B$_{2}$CaNbO$_{6}$ (R$\bar{3}$, No. 148); r²SCAN; local magnetic moment on Nb 0.49 Bohr magnetons
PPd$_{3}$Sr (Cm, No. 8); r²SCAN; unscreened Drude plasma frequency ħω_p 2.96 eV; lowest principal unscreened plasma frequency 2.54 eV; ħω of the lowest plasmon 11.34 eV; solar absorptance of an opaque sample 50 %; T$_{lum}$ (film thickness 10 nm) 29 %; spectral extent of optical hyperbolicity 0.00 eV
AlCSnY$_{2}$ (P4/mmm, No. 123); r²SCAN; wavelength at the reflectance minimum 410 nm; reflectance at the dip 46 %
C$_{10}$H$_{13}$N$_{3}$O$_{7}$ (P2$_{1}$, No. 4); r²SCAN+rVV10; shortest H–N distance 1.02 angstrom; shortest C–H distance 1.08 angstrom; shortest C–O distance 1.21 angstrom; shortest O–N distance 1.23 angstrom; d$_{NN}$(C–C) 1.38 angstrom
Al$_{2}$MgZr$_{2}$ (P4/mbm, No. 127); r²SCAN; wavelength at the reflectance minimum 570 nm; reflectance at the dip 51 %
CaMg$_{15}$ (P$\bar{6}$m2, No. 187); r²SCAN; d$_{NN}$(Mg–Mg) 3.15 angstrom; shortest Ca–Mg distance 3.24 angstrom
BaBiO$_{6}$SbSr (P$\bar{1}$, No. 2); r²SCAN; Ba 5p orbital occupancy per atom 5.9; VBM-referenced center of mass of the occupied Ba 5p partial DOS -11.47 eV; Bi 6s orbital occupancy per atom 1.8; VBM-referenced center of mass of the occupied Bi 6s partial DOS -8.29 eV; Bi 6p orbital occupancy per atom 1.3; VBM-referenced center of mass of the occupied Bi 6p partial DOS -4.56 eV
Ti4Nb2Mo (P-1); r²SCAN; formation energy 0.00 eV atom⁻¹
Ag$_{2}$CdF$_{4}$ (Cmmm, No. 65); r²SCAN; electron m* (∥ c) 0.48 m_0; effective electron mass in the b direction 0.49 m_0; electron effective mass m$_{e}$* along the a direction 0.53 m_0
Nb$_{3}$Se$_{8}$V (R$\bar{3}$m, No. 166); HSE; calculated bandgap energy 0.00 eV
AgPd$_{2}$Y$_{4}$ (R$\bar{3}$m, No. 166); r²SCAN; formation energy -0.54 eV atom⁻¹
tetragonal InMnAg2Se4 (I-4, No. 82); r²SCAN+rVV10; Ag 4d PDOS at E$_{F}$ (states/eV/Ag atom) 0.25; Mn 3d PDOS at E$_{F}$ (states/eV/Mn atom) 0.37; In 5s PDOS at E$_{F}$ (states/eV/In atom) 0.008; In 5p PDOS at E$_{F}$ (states/eV/In atom) 0.034; Se 4p PDOS at E$_{F}$ (states/eV/Se atom) 0.54
GaNiS$_{2}$ (R3m, No. 160); r²SCAN; real part of the dielectric function at 633 nm 4.6; Im(ε) at 633 nm 5.6
C4H11AuBIN2 (P-1); r²SCAN+rVV10 shifted to the HSE06 gap; refractive index for 589 nm light polarised at an angle of 16° to the b-axis 1.86; refractive index at 589 nm approximately along c* 1.97; index of refraction along a at a wavelength of 589 nm 2.26
Br$_{2}$Cl$_{3}$RbTl$_{4}$ (Immm, No. 71); r²SCAN+rVV10; avg. Bader charge (Rb) 0.85 e; avg. Bader charge (Tl) 0.70 e; avg. Bader charge (Br) -0.67 e; avg. Bader charge (Cl) -0.77 e
BaCuLaSSe$_{2}$ (Cmcm, No. 63); r²SCAN+rVV10; Bader volume averaged over Ba sites 26.8 Å³; Bader volume averaged over La sites 20.8 Å³; Bader volume averaged over Cu sites 15.0 Å³; Bader volume averaged over Se sites 33.7 Å³; Bader volume averaged over S sites 27.5 Å³